Computed values

compound  system  method  remark  log10(k′/s⁻¹), with k′ the pseudo-first-order rate constant at 100 Pa co-reactant and 200 °C  log10(k′/s⁻¹), with k′ the pseudo-first-order rate constant at 100 Pa co-reactant and 300 °C  log10(k′/s⁻¹), with k′ the pseudo-first-order rate constant at 100 Pa co-reactant and 400 °C
gas-phase reaction Si(OMe)4 + H2S → Si(OMe)3(SH) + MeOH  -  transition-state theory on ωB97M-V//PBE0-D3(BJ)  not checked against measurements; the barrier from the reactants' complex may be much higher  -12.3  -9.8  -8.0
the gas-phase reaction Mo(thd)3 + H2 → MoH(thd)2 + Hthd  thd: 2,2,6,6-tetramethyl-3,5-heptanedionato  transition-state theory on ωB97M(2)//PBE0-D3(BJ)  not checked against measurements; the saddle lies below the separated products; oxidative addition wasn't searched  -12.3  -9.4  -7.4
gas-phase reaction WO2I2 + SiH4 → WO2HI + SiH3I  -  transition-state theory on CCSD(T)//PBE0-D3(BJ)  not checked against measurements  -10.2  -7.9  -6.3
gas-phase reaction BMe3 + HF → BMe2F + CH4  -  transition-state theory on PBE0-D3(BJ)  not checked against measurements; the barrier from the reactants' complex may be much higher  -5.0  -3.6  -2.6
gas-phase reaction Ge(OiPr)4 + H2O → Ge(OH)(OiPr)3 + iPrOH  -  transition-state theory on ωB97M-V//PBE0-D3(BJ)  not checked against measurements; the barrier from the reactants' complex may be much higher  -4.6  -3.5  -2.7
gas-phase reaction Te(OiPr)2 + NH3 → Te(NH2)(OiPr) + iPrOH  -  transition-state theory on ωB97M(2)//PBE0-D3(BJ)  not checked against measurements; the barrier from the reactants' complex may be much higher  -7.5  -5.8  -4.6
the gas-phase reaction TeI2 + NH3 → TeI(NH2) + HI  -  transition-state theory on ωB97M-V  not checked against measurements; the saddle lies below the separated products; the barrier from the reactants' complex may be much higher  -6.0  -4.6  -3.5
the gas-phase reaction Zn(NEt2)2 + H2O → Zn(NEt2)(OH) + HNEt2  -  transition-state theory on ωB97M-V//PBE0-D3(BJ)  not checked against measurements; the saddle lies below the separated products; the reactants first form a complex; the barrier from the reactants' complex may be much higher  4.5  4.2  4.0